Compound	Space group	System	Theory	Remark	Result
In1 Mn1 Ti2	P4/mmm, No. 123	(110)-oriented surface, thickness t = 8.5 Å	DFT-HSE06	-	workfunction 4.54 eV
Ge5 La8 Si1	I-4, No. 82	La_i^{0} defect, 28-atom supercell, referenced to the pure elements	PET-OMat-S (machine-learned potential)	-	energy of formation 1.75 eV
Al1 C1 N1 Si1	P3m1, No. 156	(11-20)-oriented surface, thickness t = 10.8 Å	DFT-r2SCAN	-	ionization potential (IP) 5.35 eV
Al5 Ta1 Zn2	C2/m, No. 12	-	DFT (LDA)	doubtful: it includes the strain energy of another functional's geometry	E_form -0.06 eV per atom
Ga1 Ni4 Sb1 Zr2	C2/m, No. 12	-	DFT-HSE06	-	V/N 15.0 Å³/atom
Fe4 Ni1 Pt3	P4/mmm, No. 123	-	EAM (force field)	-	stiffness matrix element C44 94.26 GPa; Poisson's ratio (Hill) 0.378; aggregate compressional wave velocity VP 4.186 km/s; transverse wave speed cT in a polycrystalline solid 1.854 km/s; Debye characteristic temperature from elastic data 269.4 K
ZnCdHgO3	C2/m	-	BEEF-vdW	-	theoretical energy gap 0.21 eV
Hf1 Mo2 Nb6	C2/m, No. 12	(100)-oriented surface, thickness t = 9.8 Å	DFT-r2SCAN	-	mean distance to the closest neighbouring atom 2.706 Å; geometric slab thickness excluding atomic radii 8.253 Å; shortest interatomic distance d_min 2.509 Å
C2 S1 Si1 Ti4	P-6m2, No. 187	(11-20)-oriented surface, thickness t = 6.2 Å	DFT-r2SCAN	-	workfunction 3.29 eV
Ca3 N6 Y1 Zr2	-	(010)-cut slab, ~10 Å thick ({11-20} of the parent hexagonal lattice)	DFT-HSE06	-	theoretical energy gap 0.00 eV
As1 Ta1 Te1	Immm, No. 71	(001)-oriented surface, thickness t = 19.3 Å	MS0	-	workfunction 4.81 eV
Mg2 O3 V1	Immm, No. 71	Vac_V^{0} defect, 48-atom supercell, referenced to the pure elements	DFT-PBEsol	doubtful	energy of formation -0.80 eV